Calculated properties

Formula & Symmetry & Theory & Magnetic moment per atom [μB/atom] \\
\hline
Sc$_9$HfIn$_2$ & P4/mmm & DFT-r2SCAN & 0.31 \\